DFT results

* VN (P-6m2), H migration by the interstitial mechanism, at the highest saddle for diffusion in three dimensions, H next to 1 N, host N displaced off the lattice sites: r²SCAN shortest hydrogen-nitrogen distance 1.03 Å, off-center displacement of H from the vacancy at the nearest ideal N site 0.82 Å, jump length of H 2.73 Å